Computed values

When Mn2Ni4PbGa (R-3m, rhombohedral) is calculated with vdW-DF-cx, the density of states within about 0.2 eV of the Fermi level is 0.581 states/eV per atom, the spin polarisation near the Fermi level is -15.35 % and the largest spin moment on one atom is 3.488 μB.
When SnReSe4 (P-6m2, hexagonal) ((0001) plane strained biaxially by +1.6%) is calculated with DFT-r2SCAN, the density of states within about 0.2 eV of the Fermi level is 0.381 states/eV per atom.
When TaBiBr (R3m, rhombohedral) (at 1 GPa) is calculated with DFT-PBE, the density of states within about 0.2 eV of the Fermi level is 0.631 states/eV per atom.
When L10 NiFe is calculated with RPBE, the density of states within about 0.2 eV of the Fermi level is 0.656 states/eV per atom, the mean Fermi velocity is 4.743 10⁵ m/s, the spin polarisation near the Fermi level is -53.80 % and the largest spin moment on one atom is 2.716 μB. Experimentally, Fe0.5Ni0.5 (alloy, Fm-3m) has an ordered moment of 2.54 μB (single crystal, for Fe, 300 K, disordered, neutron scattering).
When TiWRu2 (P4/mmm, tetragonal) is calculated with DFT-PBEsol, the density of states within about 0.2 eV of the Fermi level is 0.717 states/eV per atom and the mean Fermi velocity is 4.504 10⁵ m/s.
When Cu2SnSiO6 (R3, rhombohedral) is calculated with DFT-PBEsol, the density of states within about 0.2 eV of the Fermi level is 0.607 states/eV per atom, the spin polarisation near the Fermi level is -99.62 % and the largest spin moment on one atom is 0.655 μB.
We ran DFT-PBEsol on Ru2Rh (Cmcm, orthorhombic) (-1.6% uniaxial strain parallel to [100]) and found that its density of states within about 0.2 eV of the Fermi level is 0.849 states/eV per atom, its energy relative to the unstrained cell is 5.676 meV/atom and its uniaxial stress, positive in tension is -8.535 GPa.
We ran rev-vdW-DF2 on bcc Cr (remark: doubtful) and found that its density of states within about 0.2 eV of the Fermi level is 0.707 states/eV per atom, its mean Fermi velocity is 5.315 10⁵ m/s, its shear modulus (Hill average) is 115.5 GPa, its Young's modulus (Hill average) is 303.9 GPa, its elastic constant C11 is 512.9 GPa and its elastic constant C12 is 156.2 GPa. In the lab, it shows a shear modulus of 115 GPa (293 K, isotropic aggregate), a Young's modulus of 279 GPa (300 K, bulk), a C11 of 339.8 GPa (bcc, 298 K) and a C12 of 67.8 GPa (bcc, single crystal, 298 K).
We ran DFT-PBE on HfCoIr2Si4 (Pm, monoclinic) ((001) plane strained biaxially by -3%) and found that its density of states within about 0.2 eV of the Fermi level is 0.380 states/eV per atom.
When Zr5TaC4 (P3m1) (at 4.5 GPa) is calculated with DFT-r2SCAN, the density of states within about 0.2 eV of the Fermi level is 0.488 states/eV per atom.
When a sheet of Mn4Se3Te (+1.5% uniaxial strain along the shortest lattice vector, other dimensions fixed) is calculated with DFT-PBEsol, the density of states within about 0.2 eV of the Fermi level is 0.474 states/eV per atom, the spin polarisation near the Fermi level is 32.44 %, the largest spin moment on one atom is 1.585 μB, the energy relative to the unstrained cell is 1.142 meV/atom and the uniaxial stress, positive in tension is 0.919 N/m.
When LaB2 (I4/mmm, tetragonal) (at the lattice parameters of LaC2) is calculated with DFT-PBE, the density of states within about 0.2 eV of the Fermi level is 0.445 states/eV per atom and the mean Fermi velocity is 6.585 10⁵ m/s.
When HfTi3Si3Ge (Pm, monoclinic) is calculated with DFT-PBEsol, the density of states within about 0.2 eV of the Fermi level is 0.283 states/eV per atom.
We ran DFT-r2SCAN on Mg3Ag4In (R-3m, rhombohedral) ((0001) plane strained biaxially by +0.5%) and found that its density of states within about 0.2 eV of the Fermi level is 0.241 states/eV per atom, its energy relative to the unstrained cell is 0.495 meV/atom and its mean in-plane stress, positive in tension is 0.854 GPa.
We ran rev-vdW-DF2 on Ge2InSbTe5 (P3m1) and found that its density of states within about 0.2 eV of the Fermi level is 0.266 states/eV per atom.
We ran DFT-PBE on FeCo2CSn (P4/mmm, tetragonal) ((001) plane strained biaxially by +1.5%) (remark: doubtful) and found that its density of states within about 0.2 eV of the Fermi level is 0.689 states/eV per atom and its spin polarisation near the Fermi level is -12.22 %.